Computed values

Rh2Au3Zn4 (P-3m1, No. 164) by PET-OMat-S (machine-learned potential) -> minimum optical phonon frequency ω_min at the Γ point (imaginary modes negative) 51.68 1/cm
TaNb3Mo4 (Pmmm, No. 47) by r²SCAN -> density of electronic states g(E) within roughly 0.4 eV on either side of the Fermi level 0.693 states/eV per atom
BaV2F6 (P-31m, No. 162) by HISS (remark: not the ground state) -> computed Eg 4.19 eV
sodium antimony disulfide (NaSbS2), (001) thin film, about 11 Å thick, with Ag for the outermost Na by optB88-vdW -> ionization potential (IP) 5.29 eV
SrZnCl4 (C2/c), In substituting for Zn, 1 in 4 by r²SCAN -> net magnetic moment of the simulation cell (spin only) 1 Bohr magnetons, maximum local spin moment 0.289 Bohr magnetons
CsClF6 (R-3, No. 148) by LDA -> formation energy -1.58 eV per atom
YbCoO3 (Pnma), (100) surface, 10.8 Å film by TASK (remark: 4f levels left out) -> electron affinity χ 4.30 eV
GaAl2C (P63/mmc) by r²SCAN -> cell parameter a 3.052 Å, c 13.22 Å, calculated density 4.226 g cm⁻³, average distance from each atom to its closest neighbor 2.252 Å, minimum distance between any two atoms 2.045 Å